Calculated properties

rutile titania, Rh substituting for Ti, charge +1, spin 1, about Cs symmetry, nucleus: Rh with 6 O at 1.82 to 1.99 Å, part of the defect and with the most spin
functional: PBEsol on HSE06 geometries
remark: transition-metal guests' couplings missed their lab check; the orbital term is left out, and may be large
isotropic ¹⁰³Rh hyperfine coupling a: 22.6 MHz
axial ¹⁰³Rh hyperfine coupling b (A∥ = a + 2b): -8.77 MHz